Simulation summary

Rh (Fm-3m), bound vacancy–iodine pair, iodine with 12 Rh in its first coordination shell by r2SCAN -> lowest of the three local vibrational mode energies of I (host atoms fixed) 15 meV, ħω_2 of I in the frozen host (ω_1 ≤ ω_2 ≤ ω_3) 15 meV, vibrational quantum hν of I in a rigid host (stiffest of three modes) 15 meV